harmonic transition-state theory on optB88-vdW//rev-vdW-DF2 run on the reaction Ru(dmpd)2* → Ru(dmpd)* + dmpd* on Ru(10-15) precovered with 5.9 CO per nm², 1.69 nm² cell, dmpd: 2,4-dimethylpentadienyl (remark: the same calculation in rev-vdW-DF2 missed its lab check on clean surfaces' barriers; a lower path may have been missed; any barrier to entering the layer is left out; DFT didn't follow the whole path; may be too fast, as any rise to the separated fragments isn't counted) finished: log10 γ (reaction probability per gas-phase collision with the surface, no blocking by the layer, 300 °C) = 0.0